Simulation summary

r2SCAN ΔSCF on r2SCAN+rVV10 geometries run on (0001) face of low quartz (α-SiO2), terminated by geminal silanols at 9.7 per nm², C atom (in C8H25N4Zr; bonded to 3 H and N; one of 8 alike) of reacted Zr(NMe2)4 (turned into C8H25N4Zr (with H from the slab, on O)), coverage 0.70 per nm² (remark: its lab check passed, but had no case like this; other products may be lower) finished: C 1s binding energy (referenced to the vacuum level of the adsorbate-free surface, calibrated to one measured line) = 290.68 eV